Simulation summary

Compound	Symmetry	System	Method	Remark	Result	experiment
BaCuTeF	#129	-	r2SCAN+rVV10	-	net magnetization 0.00 Bohr magnetons per atom	-
CaIrSn2	#63	-	the Boltzmann equation for a metal (r2SCAN, scaled by Ziman's formula, with PBEsol's spin-orbit correction)	-	r2SCAN Ziman electron-phonon resistivity at 77 K, SOC-corrected where applicable 4.96 uOhm cm	-
K4SnSe4	Pnma	-	r2SCAN+rVV10	-	formation energy from the elements -1.21 eV/atom	-
Li3Zn2Sn4	P63/mmc	-	DFT (r2SCAN)	-	bulk modulus B 46 GPa	-
tetradymite-type Bi2TeSe2	-	-	HSE06+D3	-	net magnetization 0.00 Bohr magnetons per atom	-
NiSn(BO3)2	#148	-	r2SCAN+U	without scattering by spins	lattice thermal conductivity along the a axis at 300 K from the Boltzmann transport equation with r2SCAN+U 18.34 W m-1 K-1; b-axis κL at 300 K from the phonon BTE with r2SCAN+U 18.34 W m-1 K-1; κL along c at 300 K (r2SCAN+U, phonon BTE) 14.62 W m-1 K-1; phonon thermal conductivity κph in the direction where it is highest, from the Boltzmann equation with r2SCAN+U at 300 K 18.34 W m-1 K-1; directionally averaged isotopically pure lattice thermal conductivity κ_lat at 300 K from the Boltzmann transport equation with r²SCAN+U 17.83 W m-1 K-1	-
ErAuAl4Ge2	#166	-	DFT (r2SCAN)	-	mass per unit volume 6.56 g/cc; energy relative to competing phases -27 meV/atom; electronic density of states at the Fermi level N(EF) 0.17 per eV per atom	-
Nb2Fe3Co	#194	(11-22) facet	DFT (r2SCAN)	-	surface energy 2.64 J/m2	-
Ba3InN	#38	-	DFT (r2SCAN)	-	formation energy from the elements -0.54 eV/atom	-
EuYSi4N7	P63mc	(10-12) surface	DFT (r2SCAN)	may be polar	surface energy 2.01 J/m2	-
RbMoSbO6	Ima2	-	phonons at Γ and the response to a field (r2SCAN)	-	total (electronic + ionic) dielectric constant passed to AMSET 18.1; effective polar optical phonon energy 51 meV	-
Y4O4S3	#38	-	DFT (r2SCAN)	-	calculated band gap 2.42 eV	-
Mg3In2S6	#146	-	DFT (PBEsol)	-	mass per unit volume 3.07 g/cc; energy relative to competing phases 76 meV/atom	-
Zr2Co2In	P4/mbm	-	Meep, on r2SCAN	-	365 nm extinction ratio as a wire-grid polarizer 31.4 dB; wire-grid polarizer transmittance at 365 nm 67 %	-
Sc2O	#141	-	DFT (r2SCAN)	-	ωp,mid/ωp,max (principal values) 0.75; solar-weighted absorptance of a planar surface 52 %; visible light transmission (VLT) at 10 nm film thickness 33 %; −ε1/ε2 at 633 nm 0.00; reflectance R at λ = 633 nm 46 %; polarization-dependent reflectance difference (633 nm) 1 points	-
orthorhombic Ca2Si	#62	-	hybrid DFT (HSE06)	-	calculated band gap 0.68 eV	band gap 0.9 eV (298 K)
Na2ZrS3	#12	-	DFT (r2SCAN)	-	ion-clamped dielectric constant (r²SCAN) 5.52	-
SrV2O6	#60	spin-paired calculation	DFT (r2SCAN)	-	mass per unit volume 4.20 g/cc; energy of cohesion 5.91 eV/atom	-
InSiS3	P-31m	-	r2SCAN+rVV10	-	lattice thermal conductivity along the a axis at 300 K from the Boltzmann transport equation with r2SCAN 6.85 W m-1 K-1; r2SCAN lattice thermal conductivity κL in the b direction at 300 K from the phonon Boltzmann equation 6.85 W m-1 K-1; lattice thermal conductivity along the c axis at 300 K (BTE, r2SCAN) 2.12 W m-1 K-1; phonon MFP at 50% of cumulative κL at 300 K from the Boltzmann transport equation with r2SCAN 92.0 nm; average LTC at 300 K excluding isotope scattering, from r2SCAN Boltzmann transport calculations 5.30 W m-1 K-1; four-phonon (4ph) share of scattering among the phonons responsible for heat transport at 300 K from the Peierls–Boltzmann equation in r2SCAN 6.3 %	-
CuPS	#62	-	hybrid DFT (HSE06)	-	calculated band gap 0.54 eV	-
Sc3SbTe2	#15	-	DFT (r2SCAN)	-	bulk modulus B 67 GPa	-
sulvanite-type Cu3VSe4	-	-	hybrid DFT (HSE06)	-	calculated smallest direct gap 2.01 eV	-
hcp Sc	P63/mmc	-	DFT (r2SCAN)	-	bulk modulus B 57 GPa	bulk modulus 56 GPa (polycrystal, 298 K)
PbCuAsO4	P-1	-	r2SCAN+U	-	lattice thermal conductivity along the a axis at 300 K from the Boltzmann transport equation with r2SCAN+U 1.88 W m-1 K-1; b-axis κL at 300 K from the phonon BTE with r2SCAN+U 1.51 W m-1 K-1; κL along c at 300 K (r2SCAN+U, phonon BTE) 1.74 W m-1 K-1; phonon thermal conductivity κph in the direction where it is highest, from the Boltzmann equation with r2SCAN+U at 300 K 2.47 W m-1 K-1; phonon mean free path at 50% cumulative lattice thermal conductivity at 300 K (BTE, r2SCAN+U) 22.1 nm; directionally averaged isotopically pure lattice thermal conductivity κ_lat at 300 K from the Boltzmann transport equation with r²SCAN+U 1.67 W m-1 K-1	-